Computed values

PBE predicts that the neutral point defect H_i in marcasite-type RuSb2 (24 atoms per supercell) has a maximum change in position of a host atom of 0.112 Å.
revTPSS gives monoclinic C5GePbSi4Sn in Pm (remark: doubtful: it includes the strain energy of another functional's geometry) a formation energy from the elements of 0.31 eV/atom.
PBEsol predicts that cubic Ag in Fm-3m has a mean density of states in a window of roughly ±0.4 eV centred on EF of 0.277 states/eV per atom, an orientationally averaged unscreened plasma frequency of 9.228 eV and a bulk resistivity × MFP, directional mean of 8.322 10⁻¹⁶ Ω m². In experiments on it, the plasma energy is 9.01 eV.
PBE predicts that a two-dimensional structure of Ge4SSe3 has a VBM depth below vacuum of 4.25 eV.
optB88-vdW gives rhombohedral N3NbTa2 in R32 a computed highest occupied to lowest unoccupied eigenvalue gap of 0.000 eV.
PBEsol predicts that the (100) surface of NiPtGeSi in Pmn21 (7.1 Å film) has a surface formation energy of 1.71 J/m².
PBE0 predicts that monoclinic Bi2GeSb2SnTe8 in P2 has a computed electronic band gap of 0.90 eV.
PBE+D3(BJ) predicts that Br substituting for S (site 5 of 6) in Hf3ZrS6Se2 in Cm (1 in 12) has a cell parameter a of 24.39 Å, a cell length b of 3.634 Å, a cell parameter along the c axis of 6.284 Å, an average bond length at the dopant site (3 nearest neighbors) of 2.767 Å and a change in average atomic volume of 0.370 %.